| Formula | Functional | SO2 binding energy (BE) [kJ mol⁻¹] | CO2 binding energy (BE) [kJ mol⁻¹] | PLD [angstrom] | Pore volume fraction [%] |
|---|---|---|---|---|---|
| Mn(difluoropyrazine)[Pt(CN)4] at +0.9% strain | PBE-D4 | 64.7 | 35.2 | 4.1 | 53.6 |